Simulation summary

1. Bi2Ti2O7 (P31): r2SCAN meta-GGA total magnetic moment per atom 0.0 Bohr magnetons per atom
2. Cs₂BiVO₆ (No. 19): r2SCAN meta-GGA total magnetic moment per atom 0.0 Bohr magnetons per atom
3. HgBa₂S₃ (No. 62): r2SCAN meta-GGA total magnetic moment per atom 0.0 Bohr magnetons per atom
4. Pd7Zn3 (P4/mmm): DFT-LDA total magnetic moment per atom 0.0 Bohr magnetons per atom
5. Be₂LiCsI₃BrCl₂ (No. 5): r2SCAN+rVV10 total magnetic moment per atom 0.0 Bohr magnetons per atom
6. Zn₂BaSb₂ (No. 164): r2SCAN meta-GGA total magnetic moment per atom 0.0 Bohr magnetons per atom
7. SnGe2I6 (R-3): r2SCAN+rVV10 total magnetic moment per atom 0.0 Bohr magnetons per atom
8. V₂PbBaO₇ (No. 14): r2SCAN+rVV10 total magnetic moment per atom 0.0 Bohr magnetons per atom
9. In₁₂Cd₁₂Na₅ (No. 187): r2SCAN meta-GGA total magnetic moment per atom 0.0 Bohr magnetons per atom
10. Nb₃TiLaPb₃O₁₄ (No. 1): r2SCAN meta-GGA total magnetic moment per atom 0.0 Bohr magnetons per atom
11. Sn₁₉Zn₄Sr₃Ba (No. 146): r2SCAN+rVV10 total magnetic moment per atom 0.0 Bohr magnetons per atom
12. NbTi₄N₄ (No. 8): r2SCAN meta-GGA total magnetic moment per atom 0.0 Bohr magnetons per atom
13. MgHgTe2 (R3m): r2SCAN+rVV10 total magnetic moment per atom 0.0 Bohr magnetons per atom
14. BiBO₃ (No. 9): r2SCAN meta-GGA total magnetic moment per atom 0.0 Bohr magnetons per atom
15. Zn3Si2As6H4 (I-42d): r2SCANh total magnetic moment per atom 0.0 Bohr magnetons per atom
16. LaBaO₂ (No. 166): r2SCAN meta-GGA total magnetic moment per atom 0.0 Bohr magnetons per atom
17. Sn₂Ga₆LiNaP₈ (No. 156): r2SCAN+rVV10 total magnetic moment per atom 0.0 Bohr magnetons per atom
18. InSiAsS (No. 160): r2SCAN+rVV10 total magnetic moment per atom 0.0 Bohr magnetons per atom
19. PbSr₂O₄ (No. 55): r2SCAN meta-GGA total magnetic moment per atom 0.0 Bohr magnetons per atom
20. Re₃Nb₂Ta₂ (No. 139): DFT (PBEsol) total magnetic moment per atom 0.0 Bohr magnetons per atom
21. InAgS₂ (No. 92): r2SCAN meta-GGA total magnetic moment per atom 0.0 Bohr magnetons per atom
22. YLiF₄ (No. 88): r2SCAN meta-GGA total magnetic moment per atom 0.0 Bohr magnetons per atom
23. Zr₃CrSc₃MgN₈ (No. 47): r2SCAN meta-GGA total magnetic moment per atom 0.0 Bohr magnetons per atom
24. CoB (No. 216): r2SCAN+rVV10 total magnetic moment per atom 0.0 Bohr magnetons per atom
25. Th₂PbO₂ (No. 164): r2SCAN meta-GGA (remark: the magnetic order is undecided) total magnetic moment per atom 0.2 Bohr magnetons per atom
26. Sn₃Ir₂ (No. 164): r2SCAN meta-GGA total magnetic moment per atom 0.0 Bohr magnetons per atom
27. ZnPd3O7 (P-1): r2SCAN meta-GGA total magnetic moment per atom 0.0 Bohr magnetons per atom
28. Mo₄TiN₃ (No. 63): r2SCAN meta-GGA total magnetic moment per atom 0.0 Bohr magnetons per atom
29. Ir₃Co₂Fe₃ (No. 99): r2SCAN meta-GGA total magnetic moment per atom 2.1 Bohr magnetons per atom
30. CoAsS (No. 61): r2SCAN meta-GGA total magnetic moment per atom 0.0 Bohr magnetons per atom
31. Ta₅As₄ (No. 87): r2SCAN meta-GGA total magnetic moment per atom 0.0 Bohr magnetons per atom
32. Cu₃Lu₃Sb₄ (No. 220): r2SCAN+rVV10 total magnetic moment per atom 0.0 Bohr magnetons per atom